{"compound": "aluminum (111) (clean starting surface, added fluorine coverage 3.6 nm⁻²)", "system": "recoil ejection of AlF from the surface, AlF launched outward along the surface normal as a whole with 5.645 eV, one trajectory, 3 Al-Al and 2 Al-F bonds to the substrate, Al 1.57 Å under the highest atom, 0.83 nm² surface cell, 0 K", "method": "r2SCAN molecular dynamics", "local moment μ(AlF) (within atomic spheres, t = 12.34 fs) [μ_B]": 0.00, "local moment μ(AlF) (within atomic spheres, t = 24.54 fs) [μ_B]": 0.00, "local moment μ(AlF) (within atomic spheres, t = 40.47 fs) [μ_B]": 0.23, "local moment μ(AlF) (within atomic spheres, t = 69.89 fs) [μ_B]": 0.00, "local moment μ(AlF) (within atomic spheres, t = 112.39 fs) [μ_B]": 0.00, "local moment μ(AlF) (within atomic spheres, t = 167.96 fs) [μ_B]": 0.00}